When CdSc2SnO6 (R3, No. 146) (on the lattice of MgSc2SnO6) is calculated with MS-B86bl, the harmonic mean of the directional hole effective masses is 1.692 m₀.

We ran PBEsol+DMFT on TaCo (Pm-3m, No. 221) (-1% biaxial strain in the (001) plane) (remark: not the ground state) and found that its largest paramagnetic-state d-shell local moment at long times is 0.680 Bohr magnetons, its largest equal-time local magnetic moment of any d shell is 1.546 Bohr magnetons and its quasi-particle mass in units of the bare band mass is 1.890.